First-principles data

[r²SCAN] LaIrZn11 in P-1: mean density of states in a window of roughly ±0.4 eV centred on EF = 0.331 states/eV per atom
[PBEsol] tetragonal Ti2Co3Al intermetallic in P4/mmm: mean density of states in a window of roughly ±0.4 eV centred on EF = 0.835 states/eV per atom, electron spin polarization in an energy window around EF = 18.88 %, highest spin magnetic moment among all atomic sites = 0.919 μ_B
[SCAN+rVV10] tetragonal yttrium palladium silicide (YPd7Si2) in I4/mmm, neutral H interstitial (H_i), 30-atom cell: mean density of states in a window of roughly ±0.4 eV centred on EF = 0.263 states/eV per atom
[LDA] triclinic SSc6Se7Y in P1, close pair: mean density of states in a window of roughly ±0.4 eV centred on EF = 0.456 states/eV per atom
[r2SCAN+D3(BJ)-ATM+SOC] Heusler AlPd2Ti, substitutional Sc on the Ti site (Sc_Ti), 1 in 8: mean density of states in a window of roughly ±0.4 eV centred on EF = 0.654 states/eV per atom
[HISS] beta-Nb2C in P-31m, B substituting for C (site 1 of 2), 16.7% B: mean density of states in a window of roughly ±0.4 eV centred on EF = 0.354 states/eV per atom
[HSE06] B27 SiTi, substitutional Sb on the Ti site (Sb_Ti), 1 in 16: mean density of states in a window of roughly ±0.4 eV centred on EF = 0.332 states/eV per atom
[r²SCAN] YPd2Al in P63/mmc: mean density of states in a window of roughly ±0.4 eV centred on EF = 0.525 states/eV per atom
[r²SCAN] monoclinic tantalum niobium tungsten silicide (Ta2NbWSi8) in P2/m: mean density of states in a window of roughly ±0.4 eV centred on EF = 0.244 states/eV per atom
[HSE06] triclinic C3Cr2N5Ti6 in P1, substitutional F on the N site (F_N) (site 4 of 5), 1 in 10: mean density of states in a window of roughly ±0.4 eV centred on EF = 0.203 states/eV per atom, electron spin polarization in an energy window around EF = -24.00 %, net μ_spin per cell = 9.109 μ_B, highest spin magnetic moment among all atomic sites = 2.425 μ_B
[r²SCAN] rhombohedral SeTeY2 in R3m (remark: doubtful: the average over energy may be far from the value at the Fermi level itself, and can even change the other way): mean density of states in a window of roughly ±0.4 eV centred on EF = 0.342 states/eV per atom
[r²SCAN] monoclinic zirconium tantalum carbide (ZrTaC2) in C2/m, neutral C self-interstitial (C_i), 32-atom cell: mean density of states in a window of roughly ±0.4 eV centred on EF = 0.237 states/eV per atom